Simulation summary

At the PET-MAD-S 1.6 (machine-learned potential) level, Cl on the S site (1-fold site) in PbN2S2 [P212121] (1 in every 16 substituted) (remark: doubtful: it includes the strain energy of another functional's geometry) shows a substitution energy of 0.8 eV.